r2SCAN meta-GGA gives Pd$_{2}$B on a GaN(0001) substrate an interface energy of 1.21 J/m².
r2SCAN meta-GGA predicts that GdSi$_{2}$ on an InP(001) substrate has an interface energy of -0.55 J/m².
r2SCAN meta-GGA gives TiCo2 on AlN(10-10) an interface energy of 1.97 J/m².
r2SCAN meta-GGA gives RhO2 on AlN(000-1) an interface energy of -5.10 J/m².
r2SCAN meta-GGA gives Ca$_{5}$Au$_{2}$ on a diamond(111) substrate an interface energy of 3.39 J/m².
r2SCAN meta-GGA gives Hf$_{2}$Ga$_{3}$ on a c-BN(001) substrate an interface energy of 3.31 J/m².
r2SCAN meta-GGA predicts that CoSn2 on c-BN(001) has an interface energy of 4.50 J/m².
r2SCAN meta-GGA predicts that YS on a ZnO(000$\bar{1}$) substrate has an interface energy of -2.76 J/m².
r2SCAN meta-GGA gives WSi$_{2}$ on a GaAs(001) substrate an interface energy of 2.37 J/m².
r2SCAN meta-GGA gives IrGe on a ZnS(001) substrate an interface energy of 1.44 J/m².
r2SCAN meta-GGA predicts that Ag$_{3}$In on a Si(001) substrate has an interface energy of 0.89 J/m².
r2SCAN meta-GGA predicts that ZrRuSi on CdZnTe2(001) has an interface energy of 0.66 J/m².
r2SCAN meta-GGA predicts that CoSi on a Si(001) substrate, with interfacial Ti has an interface energy of 1.22 J/m².
r2SCAN meta-GGA predicts that TiH$_{2}$ on an AlN(10$\bar{1}$0) substrate has an interface energy of 1.90 J/m².
r2SCAN meta-GGA gives Mo$_{3}$Si on an InAs(001) substrate an interface energy of 1.70 J/m².
r2SCAN meta-GGA gives TiAl$_{3}$ on a Si(001) substrate an interface energy of 0.89 J/m².
r2SCAN meta-GGA gives Ta$_{5}$Si$_{3}$ on a Si(001) substrate, with interfacial Se an interface energy of 1.44 J/m².
r2SCAN meta-GGA gives NiAs on an AlN(10$\bar{1}$0) substrate an interface energy of 2.09 J/m².
r2SCAN meta-GGA gives Ir on AlGaN2(0001) an interface energy of 1.41 J/m².
r2SCAN meta-GGA predicts that LaRu$_{2}$ on a 4H-SiC(0001) substrate has an interface energy of 0.82 J/m².
r2SCAN meta-GGA predicts that YH$_{2}$ on a GaAs(001) substrate has an interface energy of 0.03 J/m².
r2SCAN meta-GGA gives LaPd$_{3}$ on an InAlAs$_{2}$(001) substrate an interface energy of 0.19 J/m².
r2SCAN meta-GGA gives PtSi on Si(001), with segregated Sb an interface energy of 0.78 J/m².
r2SCAN meta-GGA predicts that TaNi$_{2}$Ga on a SiGe(001) substrate has an interface energy of 0.35 J/m².